Computed values

(001) facet of monoclinic-phase HfO2, fluorinated to 7.6 bridging F per nm², surface Hf atom (bonded to 4 O and 2 F, and to F of the adsorbate; 1.1 Å below the adsorbate-free surface's top heavy atom) beside reacted hexafluoroacetylacetone (enol) (split into C5HF6O2 (on Hf) and H (on O)), adsorption density 0.95 nm⁻²
functional: PBEsol ΔSCF on r²SCAN+rVV10 geometries
remark: its lab check passed, but had no case like this; one of several forms of this termination; the surface is metastable, as it has a lower form; its calibration, in a metal, may not carry over; other products may be lower; less sure for a transition metal in a compound
binding energy E_b of the hafnium 4f7/2 level with respect to the vacuum level of the surface without adsorbates (calibrated to one measured line): 22.32 eV